vdW-DF3-opt2 predicts that Zr2Te3Se (space group Cm) has a near-Fermi-level density of states (DOS, window half-width ≈ 0.4 eV) of 0.305 states/eV per atom and an energy of mixing ΔE_mix (reference states: ZrTe2 and ZrSe2, both in space group C2/m) of -8.516 meV per atom.